According to r²SCAN+rVV10, PbY2Mn3Te14 (P4mm) has a formation energy per atom of -0.56 eV per atom.
According to r²SCAN+rVV10, cubic Bi1 Na2 Tl1 (Fm3̄m, no. 225) has a formation energy per atom of -0.37 eV per atom.